tetragonal AlNaSe₂ (I-42d), Cl dopant on a Se site (Cl(Se)), site fraction 1/16
functional: GGA-PBEsol
remark: doubtful: the moment doesn't fit the electron count, so bands are partly filled on this k-mesh
computed widest gap near the Fermi level: 2.218 eV
computed gap between filled and empty levels: 0.000 eV

monoclinic NbTa₇C₄ (Pm)
functional: r²SCAN
transverse speed of sound in a polycrystal: 3.322 km/s
elastic Debye temperature: 457.9 K

Co5NiAg2 (Cm), neutral Co vacancy (site 2 of 5), 24-atom cell
functional: GGA-PBEsol
mean outward shift of the defect site's first shell of neighbours: -0.034 Å
largest shift of a host atom: 0.122 Å

orthorhombic Zn₄PdAg₃Ba₂ (C222)
functional: HSE
computed band gap: 0.0 eV

In2GaSe3 (C2/m), Hg substituting for In (next to 1 In and 3 Se), 1 in 12
functional: r2SCAN+D3(BJ)-ATM
substitution energy: 1.5 eV

K2FeO6I (Fm-3m), neutral O vacancy, 40-atom cell
functional: GGA-PBEsol
remark: not the ground state; doubtful: the moment doesn't fit the electron count, so bands are partly filled on this k-mesh
computed gap between filled and empty levels: 0.000 eV

hexagonal Pb₃Zr₅Sb (P6₃/mcm), Al dopant on a Pb site (Al(Pb)), site fraction 1/12
functional: LDA
density of states within about 0.4 eV of the Fermi level: 0.551 states/eV per atom

tetragonal SnCu₃Pt₄(100) surface (I4/mmm), 4.0-Å-thick slab
functional: HSE
remark: doubtful
work function: 4.9 eV

CuCo2As2O8 (P-1)
functional: r2SCAN+rVV10
mean electron mass: 2.67 electron masses

cubic Zn₄Pd₁₃La₆ (Im-3m), Pt dopant on a Pd site (Pt(Pd)) (6-fold site), site fraction 1/26
functional: HSE
remark: doubtful: it includes the strain energy of another functional's geometry
substitution energy: -0.8 eV

trigonal AlIn₃AsSb₃ (P3m1), Cd dopant on an Al site (Cd(Al)), site fraction 1/4
functional: r²SCAN
lattice constant a: 4.468 Å
lattice constant c: 14.89 Å
mean distance from the doped site to its 4 nearest neighbours: 2.772 Å
change in volume per atom: 0.593 %

MoCu₂Cl₆, 2D form
functional: r²SCAN
lattice constant a: 6.318 Å
height between the outermost atoms: 2.869 Å

tetragonal Zn₂Au₃Cu₃Y₈ (I4/mmm)
functional: BEEF-vdW
remark: doubtful: it includes the strain energy of another functional's geometry
energy of mixing from Y4Au3Zn and Y4Cu3Zn in the P4/mmm structure: 2.326 meV/atom

monoclinic Zn₂Pb₃S₅ (Cm), neutral S-on-Pb antisite defect (S(Pb)) (site 3 of 3), 30-atom cell, chemical potentials of the pure elements
functional: PET-OMat-S (machine-learned potential)
defect formation energy: 2.1 eV

tetragonal PtCo₂Fe₉ (P4/mmm), neutral Fe vacancy (V(Fe)) (next to 4 Co and 10 Fe), 24-atom cell, chemical potentials of the pure elements
functional: SCAN+rVV10
remark: doubtful: it includes the strain energy of another functional's geometry
defect formation energy: 2.9 eV

tetragonal In₄AuRh(101) surface (P4/mmm), 7.4-Å-thick slab
functional: HSEsol
work function: 4.1 eV